Simulation summary

crystal & system & functional & remark & d(N–H) [Å] & d(N–Si) [Å] & bond length between surface N and adsorbate Hf [Å] & H···N hydrogen-bond length (as donor) [Å] \\
\hline
NH₂/NH-terminated β-Si₃N₄(0001) with 6.0 NH₂ nm⁻² and 6.0 NH nm⁻² & surface N atom (bonded to 2 H and Si, and to Hf of the adsorbate; donating an H bond to N; 0.1 Å above the adsorbate-free surface's top heavy atom; one of 2 alike) beside the adsorbed product of the step Hf-N-H* + SiH2I2 → Hf-N-SiH2I* + HI (earlier: HfCl4 binds at N-H and loses Cl as HCl, then NH3 replaces the grafted group's Cl with NH2, releasing HCl (three times)), coverage 0.67 per nm² & r²SCAN+rVV10 & the product may have lower forms & 1.01 & 1.74 & 2.50 & 2.30 \\